According to r2SCAN, monoclinic IrPdPt in C2/m has a calculated band gap of 0.00 eV.

According to r2SCAN+rVV10, orthorhombic Rb₄HCl₃ in Cmmm has an electron effective mass of 1.20 m_e.